r²SCAN gives a free-standing (010) nanofilm (thickness 0.77 nm) of orthorhombic RhSi [Pnma] (5-layer slab at 300 K, current in the [100] direction) (remark: not checked against measurements; magnetic here, unlike the bulk, perhaps spuriously; functionals differ widely on its moments) a width-normalised Sharvin conductance GSh/W of 2.61 G₀/nm, a specific ballistic conductance Gb/A of 0.262 ×10¹⁵ S/m², an area-normalized ballistic conductance relative to bulk of 2.24, a conductivity relative to bulk at the same constant relaxation time of 3.75 and a majority-spin ballistic conductance fraction G_maj/(G_maj + G_min) of 33 %.
PBEsol + non-self-consistent spin-orbit coupling on rescaled r2SCAN geometries predicts that a free-standing (100) nanofilm (thickness 1.7 nm) of cubic Al2Au [Fm-3m] (thickness 11 atomic layers, two Al-terminated surfaces, T = 300 K, I ∥ [011]) (remark: not checked against measurements) has a ballistic Landauer conductance per unit width at μ − EF = -0.2 eV of 14.2 G₀/nm, a ballistic Landauer conductance per unit width at μ − EF = -0.1 eV of 14.6 G₀/nm, a ballistic Landauer conductance per unit width at μ − EF = +0.1 eV of 13.2 G₀/nm and a ballistic Landauer conductance per unit width at μ − EF = +0.2 eV of 13.0 G₀/nm.